Simulation summary

formula & symmetry & case & functional & result \\
\hline
CsBrF6 & R-3 & -2.25% uniaxial strain along [0001] & GGA-PBEsol & lowest q = 0 optical phonon frequency ν$_{opt}$ (minus sign if imaginary) 37.96 cm⁻¹; relative permittivity ε$_{r}$ (electronic contribution, averaged over directions) 2.418; orientationally averaged refractive index in the long-wavelength limit 1.555; birefringence (n$_{e}$ − n$_{o}$) 0.029 \\
SnGeSiO$_{6}$ & P2, no. 3 & - & MACE-MPA-0 (machine-learned potential) & lowest q = 0 optical phonon frequency ν$_{opt}$ (minus sign if imaginary) -97.55 cm⁻¹ \\